Computed values

- C3H2F3N3S [P2_1/c, No. 14]: r2SCAN+rVV10 nearest neighbours (H–N) 1.02 Å, nearest neighbours (C–N) 1.29 Å, nearest neighbours (C–F) 1.34 Å, nearest neighbours (C–S) 1.73 Å
- Ac1 Br6 Cs2 Tl1 [P2_1/c, No. 14]: r2SCAN+rVV10 nearest neighbours (Ac–Br) 3.02 Å, nearest neighbours (Tl–Br) 3.22 Å, nearest neighbours (Cs–Br) 3.60 Å
- GaSn2Bi [R3m]: r2SCAN+rVV10 nearest neighbours (Ga–Sn) 2.83 Å, nearest neighbours (Sn–Bi) 3.16 Å
- Fe1 Na3 O9 Te2 [C2/m, No. 12]: r2SCAN+U nearest neighbours (Te–O) 1.86 Å, nearest neighbours (Fe–O) 1.96 Å, nearest neighbours (Na–O) 2.54 Å
- Fe1 Rh1 Si2 Y1 [I-4m2, No. 119]: r2SCAN meta-GGA nearest neighbours (Fe–Si) 2.34 Å, nearest neighbours (Rh–Si) 2.34 Å, nearest neighbours (Y–Si) 3.10 Å
- SrAu4 [C2/m]: r2SCAN meta-GGA nearest neighbours (Au–Au) 2.71 Å, nearest neighbours (Sr–Au) 3.23 Å
- LaCoIrSi2 [I-4m2]: r2SCAN meta-GGA nearest neighbours (Co–Si) 2.35 Å, nearest neighbours (Ir–Si) 2.35 Å, nearest neighbours (La–Si) 3.17 Å
- Ca9Bi3N2 [P-3m1]: r2SCAN+rVV10 nearest neighbours (Ca–N) 2.35 Å, nearest neighbours (Ca–Bi) 3.47 Å